DFT results

According to ωB97M-V//r2SCAN+rVV10, the reaction Zr* + 4 F* + 2 HNMe2(g) → Zr vacancy + ZrF2(NMe2)2(g) + 2 HF(g) at a top Zr atom (originally bonded to 6 F) on (100) crystal plane of beta-phase ZrF₄, as a surface (cell area 1.54 nm²) (remark: r2SCAN+rVV10 missed its lab check on which materials etch) has an overall reaction energy per atom removed of 5.84 eV.

At the ωB97M-V//r2SCAN+rVV10 level, the reaction Al* + 3 F* + HI(g) → Al vacancy + AlF2I(g) + HF(g) at a top Al atom (originally bonded to 5 F) on amorphous AlF₃ (a-AlF₃) (cell area 1.39 nm²) (remark: r2SCAN+rVV10 missed its lab check on which materials etch; one site of one small amorphous model) shows an overall reaction energy per atom removed of 4.52 eV.